DFT results

CsCrVCl$_6$ (P312) by BEEF-vdW -> net moment 0.67 μB/atom
Zr$_3$PdNiCuAl$_3$ (P$\bar{6}$) by rVV10 (remark: doubtful: it includes the strain energy of another functional's geometry) -> energy of formation -0.59 eV/atom
VTaO$_4$ (C2/m) by r2SCAN+rVV10 -> calculated widest gap near the Fermi level 0.745 eV, calculated gap between filled and empty levels 0.745 eV
Rb$_2$Cu$_2$TiTe$_4$ (C222) by HSE06 hybrid DFT -> calculated widest gap near the Fermi level 1.577 eV, calculated gap between filled and empty levels 1.577 eV